{"formula": "Hg₂ZnSe₃", "sg": "P3m1", "case": "(112̄0) facet, d_slab = 10.5 Å", "xc": "Stillinger-Weber (force field)", "surface energy σ [J/m2]": 0.62}
{"formula": "HfNb₂MoC₄", "sg": "C2/m", "case": "(010) facet, d_slab = 4.7 Å", "xc": "HSE12s", "remark": "doubtful: it includes the strain energy of another functional's geometry", "surface energy σ [J/m2]": 3.41}
{"formula": "Y₆RuSb₂", "sg": "P6̄2m", "case": "(101̄0) facet, d_slab = 14.1 Å", "xc": "DFT-HSE06", "remark": "doubtful: it includes the strain energy of another functional's geometry", "surface energy σ [J/m2]": 0.79}
{"formula": "Pb₄CdS₅", "sg": "Immm", "case": "(001) facet, d_slab = 10.3 Å", "xc": "DFT-r2SCAN", "surface energy σ [J/m2]": 0.68}
{"formula": "Ru6Pt", "sg": "R-3m", "case": "(0001) surface, 15.4 Å film", "xc": "DFT-r2SCAN", "surface energy σ [J/m2]": 2.55}
{"formula": "imiterite (Ag₂HgS₂)", "sg": "P2₁/c", "case": "(100) facet, d_slab = 11.6 Å", "xc": "DFT-PBEsol", "surface energy σ [J/m2]": 0.50}
{"formula": "LaYPd₂In₄", "sg": "Amm2", "case": "(010) facet, d_slab = 11.4 Å", "xc": "DFT-r2SCAN", "surface energy σ [J/m2]": 1.09}
{"formula": "WCo2Al", "sg": "P4/mmm", "case": "(110) surface, 5.7 Å film", "xc": "WC", "remark": "doubtful: it includes the strain energy of another functional's geometry", "surface energy σ [J/m2]": 2.99}